Simulation summary

compound; system; theory; remark; harmonic frequency [cm-1]
α-cristobalite SiO2(101) with 4.9 single silanols per nm²; "loss peak (mostly the O-H stretch of OH bonded to Al; the lower in wavenumber of 2 such) in the infrared difference spectrum (after less before, reacting groups only, field normal to the surface, 20 cm-1 line width) of the step Al-O-H* + HfCl4 → Al-O-HfCl3* + HCl (earlier: AlMe3 monomer binds at O-H and loses Me as CH4, then H2O replaces the grafted group's Me with OH, releasing CH4 (twice)), 1.6 nm² cell"; r²SCAN+rVV10; "such values missed their lab check in r2SCAN+rVV10; the product may have lower forms"; 3874